Simulation summary

H₆ScTh₂ (#71) by r²SCAN+rVV10 => total magnetic moment per atom 0.00 μB per atom
Cl₃CsYb (#74) by PBE => total magnetic moment per atom 0.00 μB per atom
CoGd₂Ge₂ (#12) by r2SCAN => volume 20.4 Å³ per atom
Na5Li (P-6m2) by r2SCAN => total magnetic moment per atom 0.00 μB per atom